First-principles data

crystal, system, method, remark, ionization potential [eV]
BiSbSe3, "sheet, +2% biaxial strain in its plane", PBE, -, 5.7
HfS2, "2D sheet, +1.5% biaxial strain in its plane", MS2, -, 6.8
AsP, 2D sheet, HSE06@PBE, -, 4.8
MoS2, 2D sheet, HSE03, -, 6.2
Sn4SSe7, sheet, PBEsol, doubtful, 6.1
GeS, "2D sheet, -1.2% uniaxial strain in its plane, at right angles to a shortest lattice vector", LDA, -, 4.7
SnHgS2, 2D sheet, HSE06, doubtful, 5.9
Sb2SeTe2, sheet, r²SCAN, -, 5.2
Al4Se3S, 2D sheet, PBE, -, 5.9
MoCrO6, "2D sheet, +1% biaxial strain in its plane", PBEsol, doubtful, 8.7
Sb2Se2Te, "2D sheet, +2.25% biaxial strain in its plane", HSE06+D3(BJ), doubtful, 5.9
CdMgCl4, 2D sheet, PBEsol, -, 7.9
GeSb2SeTe3, "2D sheet, +3.6% uniaxial strain in its plane, at right angles to a shortest lattice vector", PBEsol, doubtful, 5.7
Bi4S3Te3, "2D sheet, +3% uniaxial strain in its plane, at right angles to a shortest lattice vector, other dimensions held", PBEsol, doubtful, 5.4
SnBa3O4, "2D sheet, on the lattice of Sr3SnO4", HSE06, doubtful, 3.3
Sb2Te3, "2D sheet, +2% biaxial strain in its plane", HSE06@PBE, -, 5.3